A neutral vacancy on the arsenic sublattice (V_As) in CdSiAs₂ (P-4m2) (32-atom cell) was studied in vdW-DF3-opt1, where its density of states within about 0.4 eV of the Fermi level equals 0.229 states/eV per atom. Within DFT-PBEsol, Sr₂Pd₄GeAs₃ (P-4m2) (remark: doubtful: it relaxed to a cell whose proportions differ from the given one's by over 8%) is found to have a density of states within about 0.4 eV of the Fermi level of 0.517 states/eV per atom. Within DFT-HSE06, a tungsten-on-scandium substitution (W_Sc) (13-fold site) in Sc₄HfRu (P4/mmm) (1 in 16) is found to have a density of states within about 0.4 eV of the Fermi level of 0.660 states/eV per atom. 1T-SiTe₂ (P-3m1) was studied in PBEsol+D3(BJ) (remark: doubtful), where its density of states within about 0.4 eV of the Fermi level equals 0.429 states/eV per atom. Ru₂Co₃ (P3m1) was studied in DFT-PBEsol, where its density of states within about 0.4 eV of the Fermi level equals 1.089 states/eV per atom, its spin polarisation near the Fermi level equals -18.39 % and its largest spin moment on one atom equals 1.683 μB. Within AM05, Sn substituting for Ga in Y2CuGa (P4/mmm) (1 in 8) is found to have a density of states within about 0.4 eV of the Fermi level of 0.719 states/eV per atom. Within DFT-r2SCAN, Pd3Pt3CoAl2 (Cm) (remark: doubtful: the run may have ended in a false, metastable or unconverged electronic or spin state) is found to have a density of states within about 0.4 eV of the Fermi level of 0.538 states/eV per atom and a spin polarisation near the Fermi level of -38.38 %. Within rev-vdW-DF2, CaZnIn₅ (P4/mmm) is found to have a density of states within about 0.4 eV of the Fermi level of 0.425 states/eV per atom. TaMo₃S₄Te₄ (Pm) was studied in rev-vdW-DF2, where its density of states within about 0.4 eV of the Fermi level equals 0.307 states/eV per atom. Within DFT-PBEsol, neutral xenon at an interstitial site (Xeᵢ) in La₈Si₅As (I-4) (28-atom cell) is found to have a density of states within about 0.4 eV of the Fermi level of 0.720 states/eV per atom. Within DFT-HSE06, a tungsten-on-titanium substitution (W_Ti) in Ti₂GaN MAX phase (1 in 16) is found to have a density of states within about 0.4 eV of the Fermi level of 0.317 states/eV per atom. Within MS-PBEl, an indium-on-gallium substitution (In_Ga) (site 1 of 3) in Sr₂Au₃Ga₄Sb (C222) (1 in 12) is found to have a density of states within about 0.4 eV of the Fermi level of 0.374 states/eV per atom.